DFT (r2SCAN) predicts that tetragonal CaLaTeSe in #123 (3:3 superlattice) has a formation energy of -2.01 eV per atom.
r2SCAN+rVV10 predicts that MoWCr10 in Pmmm (1 + 1 superlattice) (remark: doubtful: it includes the strain energy of another functional's geometry) has a formation energy of 0.27 eV per atom.
DFT (LDA) predicts that orthorhombic PdTeS in #19 (remark: doubtful: it includes the strain energy of another functional's geometry) has a formation energy of -0.29 eV per atom.
Experiment gives Cu2GeS3 (Cc) a formation enthalpy of -213.7 kJ/mol (298 K, EMF). SCAN predicts that orthorhombic copper germanium sulfide (Cu2GeS3) in #44 (remark: doubtful: it includes the strain energy of another functional's geometry) has a formation energy of -0.41 eV per atom.
SevenNet-0 (machine-learned potential) gives monoclinic Cd2TeSSe4 in #12 (2:2 superlattice) a formation energy of -0.12 eV per atom.
DFT (PBEsol) gives rhombohedral barium zincate (BaZnO2) in #166 a formation energy of -1.99 eV per atom.
PET-OMAD-S+D3(BJ) (machine-learned potential) predicts that monoclinic K2AlRhSeS3 in #8 (2:2 superlattice) has a formation energy of -1.09 eV per atom.
DFT (PBEsol) gives orthorhombic FeCoNi2 in #25 a formation energy of -0.06 eV per atom.
hybrid DFT (HSE06) gives tetragonal Mg2LiY in #123 (4:4 superlattice) a formation energy of -0.09 eV per atom.
hybrid DFT (HSE06) gives tetragonal Cs2LaReN4 in #82 a formation energy of -0.58 eV per atom.
RPA@r2SCAN predicts that CuSiAsTe in R3m has a formation energy of -0.02 eV per atom.
r2SCAN+D3(BJ)-ATM+SOC gives Mo3Cd in Pm-3n a formation energy of 0.35 eV per atom.
TM gives hexagonal La2NiCuAs2 in #187 a formation energy of -1.04 eV per atom.
PET-MAD-S 1.6 (machine-learned potential) predicts that tetragonal Sr2CdNBi in #123 has a formation energy of -0.76 eV per atom.
DFT (r2SCAN) predicts that cubic GdRh3C in #221 (remark: doubtful: it includes the strain energy of another functional's geometry) has a formation energy of -0.52 eV per atom.
optB88-vdW predicts that orthorhombic LiMgIr4Sn4 in #25 (1:1 superlattice) (remark: doubtful: it includes the strain energy of another functional's geometry) has a formation energy of -0.23 eV per atom.